Simulation summary

According to DD-r2SCAN, nitrogen-site germanium (GeN) in wurtzite GaN (net spin 1 μB at charge 0 and 0 μB at charge -1) has an acceptor ionization energy (0/−) of 2.07 eV and an acceptor level (0/−) below Ec of 1.62 eV.

According to HSE06, an interstitial carbon atom (C_{i}) in C-type Dy2O3 (remark: a lower state may be missing; the host's gap may be too narrow; this method missed its lab check; 4f levels left out) has a transition level (4+/2+) above Ev of 2.42 eV, a transition level (4+/2+) below Ec of 3.05 eV, a double donor level (2+/+) above Ev of 3.11 eV, a double donor level (2+/+) below Ec of 2.37 eV, a transition level (+/−) above Ev of 3.58 eV and a transition level (+/−) below Ec of 1.89 eV.